rock-salt YBi (space group Fm-3m) / DFT (r2SCAN) / mass per unit volume: 7.83 g/cc / energy relative to the most stable decomposition products: -277 meV per atom / atomization energy per atom: 4.33 eV atom⁻¹ / N(E_F): 0.11 per eV per atom